Calculated properties

Task: estimate the DD-RSH-CAM result for the point defect Y_Pb in ordered PbZr₀.₅Ti₀.₅O₃ (R3m, no. 160) (at the 3a Wyckoff position with 9 O nearest neighbours, average distance 2.77 Å) (remark: this charge state isn't settled).
Answer: nearest-neighbour Y–O distance, charge state +1 2.20 Å, magnitude of the Y displacement from its lattice site for defect charge +1 0.46 Å, nearest-neighbour Y–O distance, charge state 0 2.26 Å and magnitude of the Y displacement from its lattice site for defect charge 0 0.10 Å

Task: estimate the r2SCAN molecular dynamics result for one impact of a neutral 25 eV Ar atom on rearranged form of amorphous Si3N4 with F and NH (incident along the normal, aimed at a point 0.1 Å from the middle of the widest gap between the top atoms, on a line that passes 0.24 Å from H 1.7 Å below the top and 0.37 Å from N 2.5 Å below the top, slab at 0 K, depths below the host's highest atom, negative above it) (remark: one trajectory, not a mean; a learned potential made the glass).
Answer: nearest-neighbor distance of the projectile at t = 41.4 fs 2.39 Å, nearest-neighbor distance of the projectile at t = 57.8 fs 1.83 Å, nearest-neighbor distance of the projectile at t = 97.6 fs 2.20 Å, nearest-neighbor distance of the projectile at t = 144.1 fs 2.11 Å, nearest-neighbor distance of the projectile at t = 184.5 fs 2.42 Å and nearest-neighbor distance of the projectile at t = 224 fs 3.32 Å